We ran PBEsol on the (100) face of F5NiY [C2/c, no. 15] (8.1 Å film) (remark: not the ground state) and found that its γ_surf is 0.85 J/m^2.
We ran HSE06 on a (101) film of TaAu (about 12 Å thick ({111} on the underlying cubic axes), with V for the outermost Ta) and found that its theoretical Eg is 0.00 eV.
When Ac2BiLi4Rb2Sb3 [Cm, no. 8] is calculated with PBEsol, the polycrystalline longitudinal sound velocity is 3.042 km/s, the S-wave velocity of the polycrystalline material is 1.881 km/s and the ΘD (elastic) is 195.7 K.
We ran PET-MAD-S 1.6 (machine-learned potential) on Pd8SnPb3 [Pm] and found that its B0 is 107 GPa.
When Ge substituting for Pb (GePb) in scrutinyite (O2Pb) (1 in 8) is calculated with r2SCAN, the lattice constant a is 4.943 angstrom, the unit-cell edge length b is 5.881 angstrom, the c-axis length is 5.395 angstrom, the average nearest-neighbor distance at the 6-coordinate dopant site is 1.941 angstrom and the relative change in volume per atom is -4.708 %.
When the (010) face of Br2F3Tl5 [C2/m, no. 12] (6.4 Å film) is calculated with HSE06 (remark: doubtful: it includes the strain energy of another functional's geometry), the γ_surf is 0.09 J/m^2.
We ran HISS on the (110) surface of SrSbS2I [P21/m] (8.4 Å film) and found that its IP is 6.87 eV.
We ran EAM (force field) on the (100) face of Au3Zr [Pmmn, no. 59] (4.8 Å film) and found that its γ_surf is 0.99 J/m^2.
When Sb substituting for P (SbP) in H6NO4P [I-42d, no. 122] (1 in 4) is calculated with PBEsol+D3(BJ), the theoretical maximum gap around the Fermi energy is 3.636 eV and the theoretical HOMO-LUMO energy gap ΔEHL is 3.636 eV. Measurements on undoped H6NO4P (I-42d) find an optical gap of 6.8 eV (approximate one-photon absorption edge).
When the (0001) face of Al3Mg3Zn [P63/m, no. 176] (11.7 Å film) is calculated with r2SCAN, the work function φ is 3.80 eV.
When the (10-10) face of Co5Pd [P-3m1, no. 164] (6.6 Å film) is calculated with HISS, the theoretical Eg is 0.00 eV.
When Al substituting for Si in LaW2Si2C [P4/mmm] (1 in 8) is calculated with PBEsol, the DOS within ~0.4 eV of EF is 0.456 states/eV per atom.
When the (0001) face of hexagonal H3O3Y (5.2 Å film) is calculated with PET-OMAD-S+D3(BJ) (machine-learned potential), the γ_surf is 1.00 J/m^2.
We ran LDA on Al3Cr [I4/mmm, no. 139] and found that its DOS within ~0.4 eV of EF is 0.513 states/eV per atom and its largest local spin magnetic moment μ_spin is 1.644 μB.
When FeNiSe4 [P21/c] is calculated with PBEsol, the minimum interatomic distance is 2.332 angstrom.
We ran HSEsol on Zr substituting for Hf in HfNi2Cu [I4/mmm] (1 in 8) and found that its DOS within ~0.4 eV of EF is 0.296 states/eV per atom.
When Be substituting for Fe in Fe3Ge [Pm-3m] (1 in 24) is calculated with HSE06, the DOS within ~0.4 eV of EF is 0.282 states/eV per atom, the spin polarization ratio near the Fermi energy is -29.94 % and the largest local spin magnetic moment μ_spin is 3.044 μB.
We ran HSEsol on a (110) slab of SnZr8 (about 14 Å thick ({100} on the underlying cubic axes)) and found that its theoretical Eg is 0.00 eV.
We ran HSE06 on a (0001) film of Fe2Co3 (about 8 Å thick ({111} on the underlying cubic axes)) (remark: doubtful: the result may owe much to the strain of another method's geometry) and found that its work function φ is 3.88 eV.
When an ultrathin sheet of Hf2S3Te [Pm, no. 6] (1 layer) is calculated with r2SCAN+D3(BJ), the E_form is -1.57 eV per atom.
We ran r2SCAN on the (11-20) face of Ga2HfPt4Y [P-6m2, no. 187] (8.6 Å film) and found that its γ_surf is 1.63 J/m^2.
We ran PBEsol on Cu4GeS8SiZn2 [C2, no. 5] and found that its mass per unit volume is 4.303 g/cm3, its ⟨dNN⟩ is 2.231 angstrom, its lattice constant a is 7.421 angstrom, its unit-cell edge length b is 10.40 angstrom, its c-axis length is 7.422 angstrom and its cell angle beta (conventional cell) is 90.01 deg.
We ran PBEsol on the (101) surface of Fe5CoNi4 [P4/m] (8.9 Å film) and found that its work function φ is 4.35 eV.
We ran r2SCAN on AuCu5 [Cmmm] and found that its DOS within ~0.2 eV of EF is 0.286 states/eV per atom.
When AlMn [Pm-3m, no. 221] is calculated with r2SCAN-L, the DOS within ~0.4 eV of EF is 0.939 states/eV per atom, the spin polarization ratio near the Fermi energy is -72.09 % and the largest local spin magnetic moment μ_spin is 1.962 μB. In experiments on AlMn (τ, P4/mmm), the ordered moment is 1.94 μB (for Mn).
We ran optB86b-vdW on the (110) face of NbNiSn [F-43m, no. 216] (10.5 Å film) (remark: doubtful: it includes the strain energy of another functional's geometry) and found that its γ_surf is 1.61 J/m^2.
When a neutral Hf vacancy (VHf) (site 4 of 6) in C4Hf6N3Nb [Cm, no. 8] (42-atom cell) is calculated with PBEsol, the DOS within ~0.4 eV of EF is 0.274 states/eV per atom.
When CoFePt2 [Cm, no. 8] is calculated with r2SCAN (remark: doubtful: this method may have relaxed the cell to another structure than the given one), the DOS within ~0.4 eV of EF is 0.569 states/eV per atom, the spin polarization ratio near the Fermi energy is -50.19 % and the largest local spin magnetic moment μ_spin is 3.279 μB.
When the (010) surface of NaGaO2 [Pna21] (10.8 Å film) is calculated with BEEF-vdW (remark: doubtful: it includes the strain energy of another functional's geometry), the γ_surf is 1.09 J/m^2.
When CsMnInCl6 [P312] is calculated with HSE06, the lattice constant a is 6.650 angstrom, the c-axis length is 7.833 angstrom, the mass per unit volume is 2.853 g/cm3, the ⟨dNN⟩ is 2.644 angstrom and the minimum interatomic distance is 2.534 angstrom.
We ran HISS on Sr3Mg2 [P4/mmm] and found that its DOS within ~0.2 eV of EF is 0.857 states/eV per atom.
We ran r2SCAN on the (11-20) face of AuBaGe [P-6m2, no. 187] (4.4 Å film) and found that its work function φ is 3.25 eV.